Computed values

According to r²SCAN, the (100) surface of β-RbCrCl3 (space group C2/m) (18.0 Å film) (remark: not the ground state) has a highest spin moment of any atom of 3.594 Bohr magnetons. According to HSE, the (1 0 0) face of Sn2AuPdLa (space group P4/nmm) (6.9 Å film) has a WF of 4.06 eV. According to r²SCAN, Co2FeB (space group Pna2_1) has a net magnetization of 1.32 μB/atom. At the HSE level, the (1 1 0) face of Sn2Pb2S3Se (space group P4mm) (8.8 Å film) shows a calculated energy band gap of 1.09 eV. According to AM05, ZnMgHg2Cd4Te8 (space group P1) has a m_e* of 0.05 mₑ. At the HSE12s level, In2Ag6Au3 (space group C2/m) shows a D(E) averaged from about 0.4 eV below to about 0.4 eV above E_F of 0.235 states/eV per atom. According to GGA-PBEsol, Pd5Te2 (space group C2/m) has a volume of 16.9 Å^3/atom. According to vdW-DF2, RuLiO3 (space group C2/m) has a calculated energy band gap of 0.00 eV. According to r²SCAN, the (0 1 0) face of BeCsBr3 (space group Cmc2_1) (14.2 Å film) has a nearest-neighbor distance averaged over all atoms of 2.470 Å and a closest atom–atom distance of 2.134 Å. At the DFT-LDA level, a neutral cobalt vacancy (VCo) in Zn4CoZr (space group Pmma) (24-atom cell, from the pure elements) (remark: doubtful: it includes the strain energy of another functional's geometry) shows a formation energy E_f of 0.52 eV. At the HISS level, a (100)-oriented film of SnLaMg2Ge (about 9 Å thick, with In for the outermost Mg) (remark: doubtful) shows a D(E) averaged from about 0.2 eV below to about 0.2 eV above E_F of 0.429 states/eV per atom. At the HSE level, the (1 1 0) face of GaCoRuMn (space group F-43m) (6.1 Å film) shows a WF of 4.33 eV. At the N12 level, Cs2KCuF6 (space group Fm-3m) shows a calculated largest energy gap near the Fermi level of 5.354 eV and a calculated energy of the lowest unoccupied state relative to the highest occupied state of 1.152 eV. At the GGA-PBEsol level, a substitutional palladium impurity at the platinum site (PdPt) (site 1 of 3) in Ga3Pt4Ba2Sb (space group C222) (1 in 12) shows a D(E) averaged from about 0.4 eV below to about 0.4 eV above E_F of 0.423 states/eV per atom. At the optB88-vdW level, Cd2Cu2Ba2S5 (space group C2/m) (remark: doubtful: it includes the strain energy of another functional's geometry) shows a formation enthalpy of -1.23 eV/atom. According to HSE12s+SOC, the (110) surface of V2MoPd (space group P4/mmm) (10.8 Å film) has a WF of 4.40 eV.